1. CoNiSi4 (R-3m), +1.5% uniaxial strain along [0001]: PET-OMAD-S (machine-learned potential) cell volume per atom 12.7 Å³/atom